First-principles data

Q: What does r²SCAN give for the (0001) surface of MgAg3Ga3 [R-3] (10.4 Å film)?
A: The work function is 4.46 eV.

Q: What does r²SCAN give for a (100)-oriented surface of SrCo$_{2}$Ga$_{2}$ [#139] (film thickness 6.2 Å) (remark: doubtful)?
A: The spin polarisation near the Fermi level is -10.17 %.

Q: What does HSE06 give for a (11-20)-oriented surface of CsScCdBr$_{6}$ [#149] (film thickness 14.0 Å) (remark: doubtful: it includes the strain energy of another functional's geometry)?
A: The surface energy is 0.10 J/m2.

Task: estimate the rVV10 result for PtSSe [Cm].
Answer: volume 20.5 Å³/atom